Simulation summary

formula	symmetry	functional	remark	ΔE_f [eV/atom]
La4SbAs2Te	P2/m	TM	-	-1.59
V11Fe	Immm	HSE	doubtful: it includes the strain energy of another functional's geometry	0.04
Hf2Ta2SSe7	P3m1	PET-OMAD-S (machine-learned potential)	doubtful: it includes the strain energy of another functional's geometry	-1.07
Cd2HgZn2Te5	R3m	r²SCAN	-	-0.47